DFT results

We ran r2SCAN+rVV10 on RbOsOCl₄ (C2/m, No. 12) and found that its electric field gradient V<sub>zz</sub> at Os is -37.8 ×10²¹ V/m² and its EFG asymmetry parameter η at the Os site is 0.22. When orthorhombic InIrMg (Fddd, #70) is calculated with r²SCAN, the electric field gradient V<sub>zz</sub> at Ir is -32.7 ×10²¹ V/m² and the EFG asymmetry parameter η at the Ir site is 0.39. When Y₂IrPtAl₄ intermetallic (Amm2, No. 38) is calculated with r²SCAN, the electric field gradient V<sub>zz</sub> at Ir is -4.49 ×10²¹ V/m², the EFG asymmetry parameter η at the Ir site is 0.52, the Ir quadrupolar coupling constant C<sub>Q</sub> (absolute value) is 88.5 MHz, the highest ν<sub>NQR</sub>(Ir) is 46.2 MHz, the electric field gradient V<sub>zz</sub> at Pt is 12.2 ×10²¹ V/m² and the EFG asymmetry parameter η at the Pt site is 0.25. When orthorhombic AuCuLa<sub>2</sub> (Amm2, #38) is calculated with r²SCAN, the electric field gradient V<sub>zz</sub> at Au is 24.7 ×10²¹ V/m² and the EFG asymmetry parameter η at the Au site is 0.00. We ran r²SCAN on CaAuGa3 (Cmcm) and found that its electric field gradient V<sub>zz</sub> at Au is -13.8 ×10²¹ V/m² and its EFG asymmetry parameter η at the Au site is 0.33. When monoclinic IrNa<sub>5</sub>O<sub>6</sub> (C2/m, #12) is calculated with r²SCAN, the electric field gradient V<sub>zz</sub> at Ir is 6.31 ×10²¹ V/m², the EFG asymmetry parameter η at the Ir site is 0.20, the Ir quadrupolar coupling constant C<sub>Q</sub> (absolute value) is 124 MHz and the highest ν<sub>NQR</sub>(Ir) is 62.6 MHz. We ran r²SCAN on tetragonal MoPd<sub>3</sub>Pt<sub>4</sub> (I4/mmm, #139) and found that its electric field gradient V<sub>zz</sub> at Pt is -6.37 ×10²¹ V/m² and its EFG asymmetry parameter η at the Pt site is 0.18. We ran r²SCAN on Ti6PtZn5 (Cmmm) and found that its electric field gradient V<sub>zz</sub> at Pt is -14.2 ×10²¹ V/m² and its EFG asymmetry parameter η at the Pt site is 0.76. When TaRh2Pt (P4/mmm) is calculated with r²SCAN, the electric field gradient V<sub>zz</sub> at Ta is 0.94 ×10²¹ V/m², the Ta quadrupolar coupling constant C<sub>Q</sub> (absolute value) is 71.9 MHz and the highest ν<sub>NQR</sub>(Ta) is 15.4 MHz. We ran r2SCAN+rVV10 on orthorhombic AuSe<sub>3</sub>SnY (Pnma, #62) and found that its electric field gradient V<sub>zz</sub> at Au is -41.9 ×10²¹ V/m², its EFG asymmetry parameter η at the Au site is 0.05, its Au quadrupolar coupling constant C<sub>Q</sub> (absolute value) is 555 MHz and its highest ν<sub>NQR</sub>(Au) is 278 MHz. We ran r²SCAN on cubic Ba<sub>3</sub>Ge<sub>4</sub>Ir<sub>4</sub> (I-43m, #217) and found that its electric field gradient V<sub>zz</sub> at Ir is -2.66 ×10²¹ V/m² and its EFG asymmetry parameter η at the Ir site is 0.00. When orthorhombic AuP (Imma, #74) is calculated with r²SCAN, the electric field gradient V<sub>zz</sub> at Au is -59.6 ×10²¹ V/m², the EFG asymmetry parameter η at the Au site is 0.09, the Au quadrupolar coupling constant C<sub>Q</sub> (absolute value) is 788 MHz and the highest ν<sub>NQR</sub>(Au) is 395 MHz. We ran r²SCAN on orthorhombic AgAu<sub>2</sub>Ca (Pmmn, #59) and found that its electric field gradient V<sub>zz</sub> at Au is 4.27 ×10²¹ V/m², its EFG asymmetry parameter η at the Au site is 0.54, its Au quadrupolar coupling constant C<sub>Q</sub> (absolute value) is 56.5 MHz and its highest ν<sub>NQR</sub>(Au) is 29.6 MHz. We ran r²SCAN on tetragonal Ir<sub>2</sub>MgW (P4/mmm, #123) and found that its electric field gradient V<sub>zz</sub> at Ir is 19.0 ×10²¹ V/m², its EFG asymmetry parameter η at the Ir site is 0.00, its Ir quadrupolar coupling constant C<sub>Q</sub> (absolute value) is 374 MHz and its highest ν<sub>NQR</sub>(Ir) is 187 MHz. When orthorhombic AlAuYZn<sub>2</sub> (Imm2, #44) is calculated with r²SCAN, the electric field gradient V<sub>zz</sub> at Au is -6.21 ×10²¹ V/m², the EFG asymmetry parameter η at the Au site is 0.73, the Au quadrupolar coupling constant C<sub>Q</sub> (absolute value) is 82.1 MHz and the highest ν<sub>NQR</sub>(Au) is 44.5 MHz. We ran r²SCAN on monoclinic AuLa<sub>4</sub>Pt (P2<sub>1</sub>/m, #11) and found that its electric field gradient V<sub>zz</sub> at Pt is 30.1 ×10²¹ V/m², its EFG asymmetry parameter η at the Pt site is 0.58, its electric field gradient V<sub>zz</sub> at Au is 29.4 ×10²¹ V/m², its EFG asymmetry parameter η at the Au site is 0.43, its Au quadrupolar coupling constant C<sub>Q</sub> (absolute value) is 389 MHz and its highest ν<sub>NQR</sub>(Au) is 200 MHz. We ran r²SCAN on Li4PdIrO6 (C2) and found that its electric field gradient V<sub>zz</sub> at Ir is -26.5 ×10²¹ V/m², its EFG asymmetry parameter η at the Ir site is 0.07, its Ir quadrupolar coupling constant C<sub>Q</sub> (absolute value) is 524 MHz and its highest ν<sub>NQR</sub>(Ir) is 262 MHz. When La2Pd4Au2Ge (I4/mmm) is calculated with r²SCAN, the electric field gradient V<sub>zz</sub> at Au is -22.9 ×10²¹ V/m², the EFG asymmetry parameter η at the Au site is 0.00, the Au quadrupolar coupling constant C<sub>Q</sub> (absolute value) is 303 MHz and the highest ν<sub>NQR</sub>(Au) is 151 MHz. We ran r²SCAN on orthorhombic B<sub>4</sub>IrLa<sub>2</sub>Ru<sub>4</sub> (Fmmm, #69) and found that its electric field gradient V<sub>zz</sub> at Ir is 21.0 ×10²¹ V/m² and its EFG asymmetry parameter η at the Ir site is 0.94. When trigonal CaY<sub>2</sub> (P-3m1, #164) is calculated with r²SCAN, the electric field gradient V<sub>zz</sub> at Y is 0.38 ×10²¹ V/m² and the EFG asymmetry parameter η at the Y site is 0.00. When monoclinic AuF<sub>6</sub>Ti (C2/m, #12) is calculated with r2SCAN+U+rVV10, the electric field gradient V<sub>zz</sub> at Au is -20.2 ×10²¹ V/m², the EFG asymmetry parameter η at the Au site is 0.17, the Au quadrupolar coupling constant C<sub>Q</sub> (absolute value) is 268 MHz and the highest ν<sub>NQR</sub>(Au) is 134 MHz. We ran r²SCAN on rhombohedral BaCuGa<sub>4</sub>Pt<sub>2</sub> (R-3m, #166) and found that its electric field gradient V<sub>zz</sub> at Pt is 6.56 ×10²¹ V/m² and its EFG asymmetry parameter η at the Pt site is 0.00. When Pt6Cu2B (Fm-3m) is calculated with r²SCAN, the electric field gradient V<sub>zz</sub> at Pt is -5.20 ×10²¹ V/m² and the EFG asymmetry parameter η at the Pt site is 0.00. When trigonal CeHgI<sub>6</sub> (P-31m, #162) is calculated with r2SCAN+rVV10, the electric field gradient V<sub>zz</sub> at Hg is -2.84 ×10²¹ V/m², the EFG asymmetry parameter η at the Hg site is 0.00, the Hg quadrupolar coupling constant C<sub>Q</sub> (absolute value) is 26.6 MHz and the highest ν<sub>NQR</sub>(Hg) is 13.3 MHz.